DFT results

crystal	symmetry	functional	bulk modulus [GPa]
ZrTaRu	I4mm	PBEsol	199
Ba$_{4}$MgS$_{5}$	R$\bar{3}$m	HSE06	48
Cd$_{5}$S$_{2}$Se$_{2}$Te	R3m	PBEsol	52
SrNiSeO$_{6}$	P312	LDA	129